amorphous SiO2 with 4.1 F per nm², reaction F* + RuO4 → RuO4F* (bound by one of its O in the place of that F), 1.45 nm² cell
functional: HSE06-D3(BJ)//r2SCAN+rVV10
remark: not checked against measurements; one patch of a glass that a learned potential made; the product is barely a minimum; the slab has a lower form
reaction energy (from the separated reactants to the adsorbed products): 1.12 eV